DFT results

GaAs/In$_{0.1875}$Ga$_{0.8125}$As$_{0.625}$P$_{0.375}$ heterojunction, coherently strained to (001)-oriented In$_{0.1875}$Ga$_{0.8125}$P by HSE06 + SOC -> electron barrier from the first layer into the second -0.00412 eV, hole barrier from the first layer into the second 0.141 eV, computed first layer's gap 1.43 eV, computed second layer's gap 1.56 eV
AlF$_{3}$(11$\bar{2}$0) [R$\bar{3}$c] with a BaZnOS(010) [Cmcm] overlayer by r2SCAN+rVV10 -> work of separation 0.685 J/m², shortest distance across 2.48 Å, interface dipole -1.23 eV
ScAlN$_{2}$(110) [Pmc2$_{1}$] [wurtzite (10-10)] with a SrZn$_{2}$As$_{2}$(10$\bar{1}$1) [P$\bar{3}$m1] overlayer by r2SCAN+rVV10 -> work of separation 1.19 J/m², shortest distance across 1.94 Å, interface dipole 0.771 eV
CdS(10$\bar{1}$0) [P6$_{3}$mc] with a TaB$_{2}$(0001) [P6/mmm] overlayer by r2SCAN+rVV10 (remark: this method failed a lab check: work of separation) -> work of separation 2.30 J/m²
InGaZnO$_{4}$(11$\bar{2}$0) [R3m] with an AlF$_{3}$(01$\bar{1}$2) [R$\bar{3}$c] overlayer by r2SCAN+rVV10 -> work of separation 0.849 J/m², shortest distance across 1.79 Å, interface dipole 2.30 eV
ZnSe(100) [F$\bar{4}$3m] with a BaHfN$_{2}$(001) [P4/nmm] overlayer by r2SCAN+rVV10 -> work of separation 1.28 J/m², shortest distance across 1.95 Å, interface dipole -3.14 eV
Zr4MnCu in P4/mmm by r2SCAN -> largest atomic moment 3.80 μB, magnetisation 0.34 T, size of the spin polarisation at Fermi level 41 %, lead of parallel spins over the best other order 10 meV per magnetic atom
P63/mcm Hf5Al3N(10-10) on Pnma NaMgF3(010) by r2SCAN+rVV10 (remark: this method failed a lab check: work of separation) -> work of separation 0.735 J/m²
Th$_{3}$N$_{4}$(0001) [R$\bar{3}$m] on a WSe$_{2}$(0001) [P6$_{3}$/mmc] substrate, lattice match 2 by r2SCAN+rVV10 with HSE06 band edges -> valence offset (film less substrate) 0.103 eV, conduction offset (film less substrate) 0.922 eV
GaP(110)/LaSi interface by r2SCAN -> interface energy 0.0177 J/m²
BN on WS2 by r2SCAN+rVV10 -> binding energy 17.8 meV/Å², spacing 3.40 Å, interface dipole -0.145 eV
I4/mmm SnF4(001) on P4/nmm SmSF(001), fit 2 by r2SCAN+rVV10 -> work of separation 0.694 J/m², shortest distance across 2.21 Å, interface dipole 1.83 eV
GeO$_{2}$(110) [P4$_{2}$/mnm] with a SrCN$_{2}$(01$\bar{1}$2) [R$\bar{3}$m] overlayer, lattice match 2 by r2SCAN+rVV10 -> work of separation 1.06 J/m², shortest distance across 1.89 Å, interface dipole -2.64 eV
monolayer WSSe (S side down) on an Ag(111) electrode by r2SCAN+rVV10 -> unrelaxed work of separation 0.647 J/m², spacing 2.75 Å, work function of the contact 4.63 eV, change of vacuum level on adding the sheet -0.926 eV
CdP$_{2}$(100) [Pna2$_{1}$] on a BN(110) [F$\bar{4}$3m] substrate by r2SCAN+rVV10 with HSE06 band edges -> valence offset (film less substrate) 2.25 eV, conduction offset (film less substrate) -1.42 eV
W(110) [Im$\bar{3}$m] with a LuS(100) [Fm$\bar{3}$m] overlayer by r2SCAN+rVV10 -> work of separation 2.39 J/m², shortest distance across 2.68 Å, contact potential -2.53 eV